DFT results

When GeSSe(001) in P2$_1$/c is calculated with DFT-r2SCAN, the E$_{vac}$ − E$_{VBM}$ is 6.34 eV.

We ran DFT-r2SCAN on BCuSe$_2$(112) in P-4m2 and found that its E$_{vac}$ − E$_{VBM}$ is 4.95 eV.

We ran r²SCAN+rVV10 on the (0001) surface of MgNiO3 in R-3 (no spin) and found that its E$_{vac}$ − E$_{VBM}$ is 7.64 eV.

When BiRhTe(100) in P2$_1$3 is calculated with r²SCAN+rVV10, the E$_{vac}$ − E$_{VBM}$ is 4.73 eV.

We ran DFT-r2SCAN on N$_8$W$_2$Zr$_3$(131) in Cmce and found that its E$_{vac}$ − E$_{VBM}$ is 5.91 eV.

We ran r²SCAN+U on orthorhombic CaMnO$_3$(121) and found that its E$_{vac}$ − E$_{VBM}$ is 6.64 eV.

We ran DFT-r2SCAN on O$_8$Sr$_3$Ta$_2$(110) in C2/c and found that its E$_{vac}$ − E$_{VBM}$ is 4.70 eV.

When Ga$_2$LiSbTe$_2$(001) in I-4m2 is calculated with r²SCAN+rVV10, the E$_{vac}$ − E$_{VBM}$ is 3.82 eV.

When FOY(110) in P2/c is calculated with DFT-r2SCAN, the E$_{vac}$ − E$_{VBM}$ is 6.05 eV.

When Ga$_3$HN$_3$Na(11-20) in P3m1 is calculated with DFT-r2SCAN, the E$_{vac}$ − E$_{VBM}$ is 4.15 eV.

We ran DFT-r2SCAN on F$_5$NaNi(100) in P2$_1$2$_1$2$_1$ (ISPIN = 1) and found that its E$_{vac}$ − E$_{VBM}$ is 9.23 eV.

We ran DFT-r2SCAN on BaO$_9$PbSi$_3$Sr(010) in P-1 and found that its E$_{vac}$ − E$_{VBM}$ is 6.18 eV.

When CdMgSb$_2$(001) in P2$_1$2$_1$2$_1$ is calculated with DFT-r2SCAN, the E$_{vac}$ − E$_{VBM}$ is 4.68 eV.

We ran r²SCAN+U on Bi$_2$NaNbO$_6$(100) in Pa-3 and found that its E$_{vac}$ − E$_{VBM}$ is 6.32 eV.

We ran DFT-r2SCAN on the (13-1) surface of YTiNbO6 in P21/c and found that its E$_{vac}$ − E$_{VBM}$ is 7.00 eV.

We ran DFT-r2SCAN on Ge$_2$O$_6$Sn(101) in P4$_2$/mnm and found that its E$_{vac}$ − E$_{VBM}$ is 8.20 eV.

We ran DFT-r2SCAN on B$_9$In$_4$Se$_9$(100) in P-1 and found that its E$_{vac}$ − E$_{VBM}$ is 5.23 eV.

When FeO$_2$(110) in P4$_2$/mnm is calculated with DFT-r2SCAN, the E$_{vac}$ − E$_{VBM}$ is 7.61 eV.

We ran DFT-r2SCAN on CaO$_{11}$V$_4$(010) in Cmcm and found that its E$_{vac}$ − E$_{VBM}$ is 8.75 eV.

We ran DFT-r2SCAN on Cd$_3$Na$_2$O$_6$Sn(11-24) in P3$_1$12 and found that its E$_{vac}$ − E$_{VBM}$ is 5.10 eV.

When AgCsSe(100) in Cmcm is calculated with r²SCAN+rVV10, the E$_{vac}$ − E$_{VBM}$ is 4.46 eV.

We ran DFT-r2SCAN on the (211) surface of CsCdIBr2 in P4/mmm and found that its E$_{vac}$ − E$_{VBM}$ is 6.79 eV.

When P$_4$PdPt(010) in P2$_1$/c is calculated with r²SCAN+rVV10, the E$_{vac}$ − E$_{VBM}$ is 5.51 eV.

When BaO$_3$Zn$_2$(011) in Immm is calculated with DFT-r2SCAN, the E$_{vac}$ − E$_{VBM}$ is 3.28 eV.